When the fluorine-vacancy pair (F_O–V_O) in hexagonal lanthanum(III) oxide (charge -1, spin 1, on the O site with 6 La at a mean 2.73 Å and the O site with 4 La at a mean 2.39 Å, about Cs symmetry, nucleus: La with 7 O at 2.32 to 2.75 Å, 6.62 Å from the atom with the most spin, mean of 2 alike) is calculated with HSE06 hybrid DFT (remark: hardly checked against measurements for such a metal; the orbital term is left out, and may be large; the isotropic part lacks core polarization), the isotropic ¹³⁹La hyperfine coupling a is 8.21 MHz and the axial ¹³⁹La hyperfine coupling b (A∥ = a + 2b) is -0.15 MHz.